Formula, System, Functional, Remark, "Difference in vacuum energy level, positively poled face minus negatively poled face [eV]"
free-standing (011) slab of polar orthorhombic (Pca21) Hf₀.₅Zr₀.₅O₂ with 8 cation layers, "c as the polar axis, Hf layers alternating with Zr layers, 37 Å² surface cell with 3 H₂O added to each side and 1 H⁺ removed from the positive side and placed on the negative side", PBEsol on r2SCAN+rVV10 geometries, not checked against measurements; sensitive to the arrangement of H, 0.76
a free-standing (011) film of 10 cation layers cut from polar orthorhombic (Pca21) HfO2, "polar axis c, bare", r2SCAN on r2SCAN+rVV10 geometries, not checked against measurements; it may have no barrier to the lower form; only metastable, -2.93
a free-standing (111) film of 5 cation layers cut from polar orthorhombic (Pca21) ZrO2, "polar axis c, with 4 × (O replaced by NH) on each face per 46 Å² cell", LDA on r2SCAN+rVV10 geometries, not checked against measurements; sensitive to the arrangement of H, -1.21